Simulation summary

TaNbVCN₂ (Pm, no. 6) by PBEsol -> mean distance from N to its 5 nearest neighbours 2.091 Å, mean distance from C to its 5 nearest neighbours 2.106 Å
Ta2Nb2V2C5N (Pm) by PBEsol -> mean distance from N to its 5 nearest neighbours 2.089 Å, mean distance from C to its 5 nearest neighbours 2.119 Å